Calculated properties

compound  space group  system  method  remark  result
FrBiCl6  R-3  -  SOGGA  -  Hill shear modulus 3.22 GPa; Hill-averaged Young's modulus 8.49 GPa; C11 12.29 GPa; C12 4.69 GPa; C13 3.69 GPa
CaZn2Ge2  C2/m  on the lattice of SrZn2Ge2  DFT (PBEsol)  doubtful  bulk resistivity at room temperature 55.6 μΩ cm
HgN2  C2/m  -  DFT (r2SCAN)  -  theoretical smallest direct gap 1.453 eV
Co2In3  P-3m1  -  PBEsol+DMFT  -  maximum dynamically screened moment of a d shell in the paramagnetic state 0.406 μ_B; maximum short-time (τ = 0) d-shell moment 1.432 μ_B; effective mass enhancement 1.675
MnFe2Co  R-3m  -  rev-vdW-DF2  -  DOS near EF (about ±0.2 eV) 1.444 states/eV per atom; mean magnitude of the group velocity on the Fermi surface 2.146 10⁵ m/s; electron spin polarization in an energy window around EF -3.05 %; highest spin magnetic moment among all atomic sites 2.556 μ_B
Sr2FeO2Cl2  I4/mmm  -  DFT (PBEsol)  -  V/N 17.1 Å³/atom
KBa2O6At  R-3  -  hybrid DFT (HSE06)  -  V/N 17.5 Å³/atom
ordered In0.6Ga0.4As0.4Sb0.6  R3m  -  SevenNet-0 (machine-learned potential)  without LO-TO splitting  highest-frequency Γ mode without LO–TO splitting 196 cm^-1